First-principles data

formula	system	theory	remark	result
gaseous IrMe⁺	cation of: methyliridium	ωB97M-V//ωB97X-D3(BJ)	-	spin multiplicity of the ground state 4
amorphous InGaZnO4 (a-InGaZnO4)	In atom (with a share of the trapped electrons; neighbours O at 2.10, 2.12, 2.18 and 2.34 Å; nearest metal In at 2.93 Å; 1.58 Å from the defect) at an O vacancy holding one H (charge -1; as H on metal; the missing O was bonded to 2 In, 1 Ga and 1 Zn; nearest metals In at 1.6 Å, In at 2.0 Å, Zn at 2.2 Å, Ga at 3.3 Å and Ga at 3.4 Å)	HSE06 ΔSCF on r2SCAN geometries	not checked against measurements; a learned potential made the glass; metals trap two of the electrons, and in HSE06 such forms are almost never as stable as charge +1; without the cell's charged background, about 0.2 eV higher per unit of positive charge	In 3d core-level binding energy shift relative to the In average in the defect-free film -0.50 eV
amorphous Si3N4 with 4.3 NH2 and 4.3 NH per nm²	reaction [C2F3O2]* + MoCl5 → Cl* + [C2F3O2]MoCl4 at a full inhibitor layer of CF3COOH (bound by CF3COOH + NH2* → C2O2F3* + NH3; 3.4 per nm²), 1.16 nm² cell	r2SCAN+rVV10	not checked against measurements; its edge-sharing tetrahedra may be unusually reactive; one patch of a glass that a learned potential made; the slab has a lower form	ETS − E(separated reactants) 1.37 eV; reaction barrier from the adsorbed state 2.07 eV; E(adsorbed products) − E(separated reactants) -0.22 eV; ΔEr for non-interacting reactants going to non-interacting products 0.25 eV
attack of HF2⁻ on Si(OH)3-C(SiH3)3 (a cluster representing SiC or SiCO) with Si–C cleavage in water	3 further explicit waters, etchant at 1 mol/L, associative path	LC-ωPBE-D3(BJ)/SMD//B3LYP-D4	this method missed its lab check; in ωB97M-V/SMD it lies below a neighboring minimum, so is no barrier from that side	Gibbs free energy of TS3 (3 H transfers) relative to the separated reactants at 25 °C 67.9 kJ/mol
silver at the [1-10] tilt Σ11 (113) symmetric coincidence-site-lattice grain boundary in FCC Ir	substituting on the most compressed Ir site, one solute atom per 0.86 nm²	r2SCAN	this method missed its lab check	E_seg vs. substitutional solute in bulk Ir (E_seg < 0: segregation favored) -0.03 eV
gaseous GeHCl⁻	doublet, anion of: chlorogermylene	ωB97X-D3(BJ)	-	net atomic charge of germanium in the Hirshfeld scheme -0.40 e; net atomic charge of hydrogen in the Hirshfeld scheme -0.17 e; net atomic charge of chlorine in the Hirshfeld scheme -0.43 e; net Hirshfeld spin population at the Ge site 0.90; net Hirshfeld spin population at the H site 0.04; net Hirshfeld spin population at the Cl site 0.07
appearance of Cl⁺ from gaseous RuHCl under electron impact (co-products: RuH + 2 e⁻)	-	CCSD(T)//ωB97X-D3(BJ)	not checked against measurements; a ground state's spin is unsure	thermochemical onset at 0 K 16.44 eV
one molybdenum atom on an unsupported, defect-free monolayer of 1T-ZrS2	-	RPBE on r2SCAN+rVV10 geometries	not checked against measurements	penetration barrier through the sheet from the landing site 2.36 eV
alpha-quartz silica	complex formed by N on the O site and B on the Si site, charge 0, spin 1, about C1 symmetry, nucleus: O with 2 Si at 1.59 to 1.62 Å, 2.73 Å from the atom with the most spin	HSE06	the ground state is unsure; HSE06, which gave the structure, may spread the hole too far	¹⁷O principal hyperfine coupling constant (smallest in magnitude) 1.08 MHz; intermediate-magnitude principal value of the ¹⁷O hyperfine tensor 2.06 MHz; principal component of A(¹⁷O) with the largest absolute value -5.70 MHz; core-polarization contribution to the ¹⁷O isotropic hyperfine coupling constant 2.14 MHz
a 3-atom Ti cluster on Cu(100)	lowest flat-lying form	r2SCAN+rVV10	-	minimum Ti–Ti distance within the cluster 2.47 Å; distance to the nearest surface Cu atom 2.47 Å; Σq_Bader over the cluster atoms 2.07 e; Σm_Hirshfeld over the cluster atoms (spin only) 4.0 μ_B; adhesion energy relative to the free cluster frozen in its supported geometry (positive = bound) 8.61 eV
Al/Sc-terminated L12 Al3Sc(210) with a flat, clean surface	primitive surface cell	r2SCAN	not checked against measurements	interband reflection probability of electrons 0.24
gas-phase reaction TiCp(OMe)3 + NH3 → TiCp(NH2)(OMe)2 + MeOH	-	transition-state theory on r2SCAN-D4//PBE0-D3(BJ)	not checked against measurements; the saddle lies below the separated products; the barrier from the reactants' complex may be much higher	log10 k_eff (s⁻¹) per molecule at 100 Pa co-reactant pressure and 200 °C -5.5; log10 k_eff (s⁻¹) per molecule at 100 Pa co-reactant pressure and 300 °C -4.2; log10 k_eff (s⁻¹) per molecule at 100 Pa co-reactant pressure and 400 °C -3.2